Simulation summary

formula & space group & system & functional & remark & result \\
\hline
AgCuFe$_2$O$_4$ & P$\bar{6}$m2, No. 187 & Au on the Ag site ($\mathrm{Au_{Ag}}$), 1 in 4 & DFT (PBEsol) & doubtful: it relaxed to a cell whose proportions differ from the given one's by over 8% & substitutional energy 0.10 eV \\
HgZn$_5$Se$_3$Te$_3$ & P3m1, No. 156 & neutral Se on the Zn site ($\mathrm{Se_{Zn}}$) (site 3 of 5), 36-atom cell & BLYP & - & calculated largest energy gap near the Fermi level 0.267 eV; calculated HOMO-LUMO gap 0.267 eV \\
InGa3As3Sb & P3m1 & Si substituting for As (next to 3 Ga and 1 In), 1 in 12 & SOGGA & - & calculated HOMO-LUMO gap 0.000 eV \\
CoAg$_3$Ti$_3$Al & C222, No. 21 & - & MACE-MPA-0 (machine-learned potential) & doubtful: it relaxed to a cell whose proportions differ from the given one's by over 8% & bulk modulus B 128 GPa \\
CaY$_2$Te$_3$ & Immm, No. 71 & - & DFT (PBEsol) & - & softest optical mode frequency at q = 0 (negative if unstable) 46.04 cm-1 \\
Mg$_6$InBi$_5$ & P$\bar{1}$, No. 2 & - & PET-MAD-S 1.6 (machine-learned potential) & - & softest optical mode frequency at q = 0 (negative if unstable) 24.84 cm-1 \\
alpha-iron(II) molybdate & - & bismuth-on-iron substitution (site 1 of 2), 1/4 substitution & DFT (r2SCAN) & - & substitutional energy 2.53 eV \\
(010) YCuO$_3$ surface & Pbcm, No. 57 & 6.1 Å film & hybrid DFT (HSE06) & - & electron affinity 4.42 eV \\
(110) IrRhZnGa surface & F$\bar{4}$3m, No. 216 & 6.3 Å film & DFT (r2SCAN) & - & surface energy σ 1.93 J/m^2 \\
cubic BaZrO$_3$ & Pm$\bar{3}$m, No. 221 & Ce on the Zr site ($\mathrm{Ce_{Zr}}$), 1 in 7 & GAM & - & substitutional energy 1.07 eV \\
La$_4$CuZn & P4/mmm, No. 123 & neutral La on the Cu site ($\mathrm{La_{Cu}}$), 24-atom cell, from the pure elements & MACE-MPA-0 (machine-learned potential) & - & defect formation enthalpy ΔH$_f$ 0.90 eV \\
(010) ZrPt$_6$Zn$_5$ surface & Cmmm, No. 65 & 6.0 Å film & PET-OMAD-S (machine-learned potential) & - & surface energy σ 1.61 J/m^2 \\
(010) Y$_6$RhZn$_5$ surface & Cmmm, No. 65 & 22.2 Å film & HISS & - & vacuum work function 3.61 eV \\
Y2CI2 & P-3m1 & sheet, 1 layer & optB86b-vdW & - & orientationally averaged effective hole mass (harmonic average) 0.341 m₀ \\
Mg12In3Bi & P4/mmm & Pb substituting for Mg (site 1 of 5), 1 in 24 & DFT (r2SCAN) & - & a-axis length 4.523 Å; unit cell dimension c 17.92 Å; mean distance between the dopant and its 12 nearest neighbours 3.189 Å; change in average atomic volume 1.368 % \\
(001) CsHg$_2$InSe$_4$ surface & I222, No. 23 & 13.8 Å film & DFT (r2SCAN) & - & VBM depth below vacuum 5.92 eV \\